Simulation summary

Calculations on the etch step (*N)SiCl3 + Cl2(g) → *NCl + SiCl4(g) (Cl2 breaking the last Si-N back bond; once the site has reacted with 2 HCl) on β-Si3N4(0001) with 6.0 × 10¹⁴ Cl/cm² and 6.0 × 10¹⁴ NH/cm² (1.50 nm² cell) with transition-state theory on rev-vdW-DF2//r²SCAN+rVV10 (remark: r2SCAN+rVV10 missed its lab check on barriers; a lower path may exist; includes the strain of a crowded layer) yield a log10 of the elementary-step rate per free surface site in s⁻¹ from the gas at p = 1 Torr and T = 25 °C of -24.6, a log10 of the elementary-step rate per free surface site in s⁻¹ from the gas at p = 1 Torr and T = 250 °C of -13.1, a log10 of the elementary-step rate per free surface site in s⁻¹ from the gas at p = 1 Torr and T = 600 °C of -6.8, a log₁₀ of the surface reaction rate constant k (s⁻¹) from the adsorbed state at 25 °C of -18.3 and a log₁₀ of the surface reaction rate constant k (s⁻¹) from the adsorbed state at 250 °C of -5.5.
Calculations on the etch step (*CH2)(*O)2SiF + H(g) → (*CH2)(*O)SiHF + *O• (H• breaking the Si-O back bond, from the Si side; CH2 in place of one of the site's O neighbours) on α-cristobalite SiO2(101) slab terminated by 4.9 single Si–OH groups per nm² of surface (1.63 nm² cell) with transition-state theory on rev-vdW-DF2//r²SCAN+rVV10 (remark: r2SCAN+rVV10 missed its lab check on barriers; a lower path may exist; semilocal DFT tends to lower or remove radicals' barriers; the saddle may be that of another motion) yield a log10 of the elementary-step rate per free surface site in s⁻¹ from the gas at p = 1 Torr and T = 25 °C of -29.3, a log10 of the elementary-step rate per free surface site in s⁻¹ from the gas at p = 1 Torr and T = 250 °C of -14.6 and a log10 of the elementary-step rate per free surface site in s⁻¹ from the gas at p = 1 Torr and T = 600 °C of -6.8.
Calculations on the etch step (*Ge)3GeBr + HCl(g) → (*Ge)2GeBrCl + *GeH (HCl breaking the Ge-Ge back bond) on Ge(111) with one Br on each top Ge atom (1.25 nm² cell) with transition-state theory on HSE06-D3(BJ)//r²SCAN+rVV10 with a ωB97M-V cluster correction (remark: r2SCAN+rVV10 missed its lab check on barriers) yield a log10 of the gas-surface reaction rate per open site in s⁻¹ at 1 Torr and 25 °C, gas phase as the initial state of -54.8, a log10 of the gas-surface reaction rate per open site in s⁻¹ at 1 Torr and 250 °C, gas phase as the initial state of -30.2, a log10 of the gas-surface reaction rate per open site in s⁻¹ at 1 Torr and 600 °C, gas phase as the initial state of -17.0, a log10 k (k in s⁻¹) at 25 °C, starting from the adsorbed state of -48.8 and a log10 k (k in s⁻¹) at 250 °C, starting from the adsorbed state of -23.3.
Calculations on the etch step Cl2(g) → Cl (on a further Si) + Cl (on a further Si), with the surface's Si-Si and Si-Si parted, and Si-F formed (the first reaction of Cl2 near the Si-Si back bond of (*Si)SiF3; once the site has reacted with 2 F2) on F-terminated Si(111) (one F per surface Si atom) (1.15 nm² cell) with transition-state theory on r²SCAN+rVV10 (remark: this method missed its lab check on barriers; an adsorbed atom starts beneath the surface; another bond may react more easily) yield a log10 of the elementary-step rate per free surface site in s⁻¹ from the gas at p = 1 Torr and T = 25 °C of -13.0, a log10 of the elementary-step rate per free surface site in s⁻¹ from the gas at p = 1 Torr and T = 250 °C of -6.5, a log10 of the elementary-step rate per free surface site in s⁻¹ from the gas at p = 1 Torr and T = 600 °C of -2.9, a log₁₀ of the surface reaction rate constant k (s⁻¹) from the adsorbed state at 25 °C of -6.7 and a log₁₀ of the surface reaction rate constant k (s⁻¹) from the adsorbed state at 250 °C of 1.0.